Computed values

Within r2SCAN meta-GGA, Th diffusion along the coincident-site Ir(111)/Al2O3(0001) heterointerface (Al-terminated α-Al2O3) (matched at 3:1 surface cells, rotated by 30°, Al2O3 strained by -1.1% and -1.1%) (remark: this method missed its lab check; an idealized interface; the cell's two interfaces act on each other across the thin layer) is found to have an E_seg relative to the most stable bulk Ir site (negative = bound) of -3.32 eV.
Within rev-vdW-DF2, an adsorbed Zr monomer on clean W2N(001) in the tetragonal β-Mo2N-type phase (remark: the same calculation in r2SCAN+rVV10 missed its lab check on metal adatoms; the surface is metastable, as it has a lower form) is found to have an adatom binding energy relative to the free atom (negative = bound) of -6.257 eV.
Hf on Zr's site next to Ta on Zr's site in monoclinic ZrO2 in P21/c (charge 0, spin 1/2, about C1 symmetry, nucleus: Hf with 7 O at 2.05 to 2.26 Å, part of the defect, 3.45 Å from the atom with the most spin) was studied in r2SCAN on HSE06 geometries, where its Voronoi atomic spin population ρ equals 0.000 electrons.
The vacancy-niobium pair (V(O)–Nb(Hf)) in monoclinic HfO2 (charge 0, spin 1/2, on the O site with 4 Hf at a mean 2.20 Å, about C1 symmetry, nucleus: Hf with 6 O at 2.06 to 2.19 Å, 3.35 Å from the atom with the most spin) was studied in PBEsol on HSE06 geometries (remark: hardly checked against measurements for such a metal; the isotropic part lacks core polarization), where its ¹⁷⁷Hf isotropic hyperfine parameter a_iso equals -14.0 MHz and its axial part (A∥ − A_iso)/2 of the ¹⁷⁷Hf hyperfine tensor equals -1.28 MHz.
adsorbed SiH2I on Si-terminated Mo3Si(110) carrying 7.4 pre-adsorbed Br per nm² (1.35 nm² cell) was studied in optB88-vdW//rev-vdW-DF2 (remark: the same calculation in rev-vdW-DF2 missed its lab check on clean surfaces; the layer rearranges into a higher form than its reference, and a lower one may exist; an adsorbed state may be short-lived), where its change in adsorption energy relative to the clean surface (positive = weaker binding) equals 1.65 eV.
One impact of a neutral 50 eV Ar atom on adsorbate-free amorphous Al2O3 (incident along the normal, on a line that passes 0.79 Å from O 0.6 Å below the top and 0.88 Å from Al 1.2 Å below the top, slab at 0 K, depths below the host's highest atom, negative above it) was studied in r2SCAN molecular dynamics (remark: one trajectory, not a mean; a learned potential made the glass), where its E_kin,slab(t = 198.9 fs) equals 16.61 eV.
The hydrogen-beryllium pair (H(i)–Be(C)) in diamond (C) (net spin 1 μB at charge 0 and 0 μB at charge -1) was studied in HSE06 hybrid DFT (remark: such values missed their lab check), where its photoluminescence linewidth at 0 K for recombination of a conduction-band electron with the defect in charge state 0 equals 0.49 eV.
Within HSE06 on r2SCAN geometries, the O atom (of those within 4 Å) whose 1s level changes most at an O vacancy (charge 0) in amorphous In-Zn-O with In:Zn = 1:3 (remark: such values missed their lab check; a learned potential made the glass; most sites may ionize in a larger cell; some sites aren't minima in HSE06; some sites include a lasting rearrangement of the glass) is found to have an average absolute ¹⁷O quadrupole coupling constant C_Q for 27 sites of 2.70 MHz, a ¹⁷O C_Q magnitude (min of 27 sites) of 1.00 MHz, a ¹⁷O NMR quadrupolar coupling magnitude abs(C_Q), highest of 27 sites of 4.41 MHz, a SD (1σ) of abs(C_Q) for ¹⁷O over 27 sites of 0.82 MHz, a mean absolute nuclear quadrupole coupling constant C_Q of oxygen-17 across the 3 sites bonded to 2 indium and 2 zinc neighbours of 3.37 MHz and a mean absolute nuclear quadrupole coupling constant C_Q of oxygen-17 across the 4 sites bonded to 3 indium and 1 zinc neighbours of 2.94 MHz.
Within r2SCAN meta-GGA, the B-doped Σ11(332)[1-10] symmetric tilt grain boundary in bcc W (interstitial, 4.25 solute atoms per nm²) is found to have a shortest B-W contact of 2.18 Å, a Bader charge of the B solute of -1.11 e and a grain boundary expansion relative to the clean boundary, measured along the boundary normal of 0.30 Å.
Within RPBE ΔSCF on r2SCAN+rVV10 geometries, an N atom (bonded to 2 H and C, and to Ta of the surface) of intact adsorbed aniline on clean Ta(110) surface (coverage 0.81 per nm²) (remark: its lab check passed, but had no case like this) is found to have a N 1s binding energy (referenced to the Fermi level, calibrated to one measured line) of 400.74 eV.
Within r2SCAN meta-GGA, a regular Ga atom (as a self-trapping site) near the interface of amorphous Al2O3 on amorphous InGa3Zn2O8 (1.1 Å into the amorphous InGa3Zn2O8 from interface 1, at a site bonded to 4 O, Fermi level at the VBM of amorphous InGa3Zn2O8) (remark: one site in one model; not checked against measurements) is found to have a formation energy referenced to the neutral as-built site, charge state 0 of 0.00 eV.
Within r2SCAN meta-GGA, a Ga atom (bonded to 4 O; 3.58 Å from the defect) at an O vacancy (charge 0; the missing O was bonded to 1 In, 1 Ga and 1 Zn; nearest metals In at 1.3 Å, Ga at 1.7 Å, Zn at 3.2 Å, In at 3.4 Å and Zn at 3.5 Å) in amorphous In-Ga-Zn oxide (In:Ga:Zn = 1:2:1) (remark: such values missed their lab check; a learned potential made the glass; includes a lasting rearrangement of the glass) is found to have a ⁷¹Ga QCC (C_Q) of 22.7 MHz and an EFG asymmetry parameter η of 0.43.